r2SCAN gives a Zr<sub>9</sub>Re<sub>4</sub>P(10-10) slab [No. 194] an E<sub>surf</sub> of 1.81 J/m². r2SCAN+rVV10 gives the (001) surface of Ba3Si4P6 [P21/m] an E<sub>surf</sub> of 0.77 J/m².